Computed values

With HSE12s, we obtain for a neutral Nb antisite on the Al site (Nb_Al) (next to 8 Al, 3 Nb and 1 W) in Al12WNb2Ti [Cmm2, #35] (supercell size: 48 atoms) a density of states within about 0.4 eV of the Fermi level of 0.194 states/eV per atom.
With r2SCAN+SOC, we obtain for a neutral Ta vacancy defect (Vac_Ta) in TaYGe [I4/mmm, #139] (supercell size: 30 atoms) a density of states within about 0.4 eV of the Fermi level of 0.817 states/eV per atom.
Calculations on ZnCo2Y2 [P4/mbm, #127] with r2SCAN+rVV10 yield a density of states within about 0.4 eV of the Fermi level of 0.890 states/eV per atom.
With DFT-LDA, we obtain for a neutral Ge vacancy defect (Vac_Ge) (10-fold site) in Ni3ZrGe2Si2 [Pm, #6] (supercell size: 32 atoms) a density of states within about 0.4 eV of the Fermi level of 0.429 states/eV per atom.
With BEEF-vdW, we obtain for Cu-site Au (Au_Cu) in CuCo4Zr [F-43m, #216] (1-in-4 replacement) a density of states within about 0.4 eV of the Fermi level of 1.193 states/eV per atom, a spin polarisation near the Fermi level of -65.67 %, a net spin moment of the cell of 18.9 μB and a largest spin moment on one atom of 1.355 μB.
With r2SCAN+SOC, we obtain for W-site Mo (Mo_W) (14-fold site) in CrW4Ta3 [P4/mmm, #123] (1-in-16 replacement) a density of states within about 0.4 eV of the Fermi level of 0.561 states/eV per atom.
With r2SCAN meta-GGA, we obtain for Hf4O [C2/c] a density of states within about 0.4 eV of the Fermi level of 0.528 states/eV per atom.
Calculations on In-site Al (Al_In) in InCr2Se4 [I41/amd, #141] (1-in-4 replacement) with r2SCAN meta-GGA yield a density of states within about 0.4 eV of the Fermi level of 0.340 states/eV per atom, a spin polarisation near the Fermi level of 77.36 %, a net spin moment of the cell of 27.27 μB and a largest spin moment on one atom of 3.370 μB.